Simulation summary

[PET-OMat-S (machine-learned potential)] YPd2Ge2 (yttrium palladium germanide) (space group I4/mmm), +0.5% uniaxial strain along [100]: volume = 18.6 Å^3/atom
[DFT-LDA] intermetallic Fe4RuIrAl6 (space group I4/mmm): N(E) within ~0.4 eV of EF = 0.927 states/eV per atom, spin polarization ratio near the Fermi energy = -40.20 %, maximum site-projected spin moment = 0.712 μ_B
[DFT (PBEsol)] MoTaV2Ge2 (molybdenum tantalum vanadium germanide) (space group P4mm) (remark: without LO-TO splitting): top zone-centre optical mode = 323 cm^-1
[r2SCAN+D3(BJ)-ATM] Ga3YN4 (gallium yttrium nitride) (space group R3m): calculated electronic band gap = 1.84 eV